| compound | symmetry | system | method | remark | computed min. direct gap [eV] |
|---|---|---|---|---|---|
| Ba₂GaSnAs | #11 | (010) slab, 9.2 Å film | WC | doubtful: the gap is so narrow that the bands may be crossed or inverted | 0.033 |